Formula & Case & Method & Remark & Result \\
\hline
hydroxylated (-111) surface of monoclinic HfO$_2$ with 2.3 terminal OH/nm² and 2.3 bridging OH/nm² & band of the Hf-O stretch of OH bonded to Hf (mixed with the motion of the slab's own bonds; one mode per cell) at the reacting site before the step O-H* + HfBr4 → O-HfBr3* + HBr, 1.3 nm² supercell & r2SCAN+rVV10 & not checked against measurements; less sure, as it couples to atoms that were held & infrared intensity (per cell, field normal to the surface) 3.2 km/mol \\
gas-phase reaction Ru(dmbd)(CO)2 + Si(NH2)(OSiH3)3 → RuH(NHSi(OSiH3)3)(dmbd)(CO)2 & second reactant: a molecular model of an amino group on oxide; surface modeled: silicon oxynitride; dmbd: 2,3-dimethylbutadiene & ωB97X-D3(BJ) & - & H-N distance (broken bond, in the product) 2.49 Å; H-N Mayer bond order (broken bond, in the product) 0.00; Ru-H distance (new bond in the product) 1.59 Å; Ru-H Mayer bond order (new bond in the product) 0.84; Ru-N distance (new bond in the product) 2.09 Å; Ru-N Mayer bond order (new bond in the product) 0.65 \\
clean TiN(100) & surface N atom (bonded to 5 Ti, and to B of the adsorbate; 0.2 Å above the adsorbate-free surface's top heavy atom) beside intact adsorbed BCl3, surface concentration Γ = 0.86 nm⁻² & PBEsol ΔSCF on r2SCAN+rVV10 geometries & its lab check passed, but had no case like this & core-level N 1s binding energy (from the Fermi level, calibrated to one measured line) 397.65 eV; core-level N 1s binding-energy shift (relative to the substrate's own line) 0.22 eV \\
α-cristobalite SiO2(101) with 4.9 single silanols per nm² & Hf atom (in C8H23HfN4; bonded to 4 N, and to 2 O of the surface) of the adsorbed product of the step O-Hf(NEtMe)3* + Me2NNH2 → O-Hf(NEtMe)2(NHNMe2)* + HNEtMe (earlier: Hf(NEtMe)4 binds at O-H and loses NEtMe as HNEtMe), coverage 0.61 per nm² & r2SCAN on r2SCAN+rVV10 geometries & the product may have lower forms & Bader charge of Hf (ground state) 2.45 e; Bader charge of Hf (with the core hole, counting its charge) 2.48 e; adsorbate's gain of Bader electrons with the core hole (which overstates the charge transfer) 0.21 \\